1. single F-for-O substitution in a low-density model of amorphous InGaZnO4 at 5.24 g/cm³, O site originally coordinated by two Ga at 1.82 and 1.89 Å and one Zn at 2.03 Å: r2SCAN meta-GGA (remark: a learned potential made the glass; not checked against measurements; one site in one model) Fermi level, counted upwards from the conduction band minimum, at which the ion takes two electrons and parts into a neutral O vacancy and a distant ion (charge +1) 0.63 eV
2. substitutional F at the O site in a-InGaZnO with In:Ga:Zn = 1:4:1, per-site values, averaged: r2SCAN meta-GGA (remark: a learned potential made the glass; not checked against measurements; some of the neutral vacancies are shallow in r2SCAN, and may ionise in a larger cell) Fermi level, counted upwards from the conduction band minimum, at which the ion takes two electrons and parts into a neutral O vacancy and a distant ion (charge +1) 0.51 eV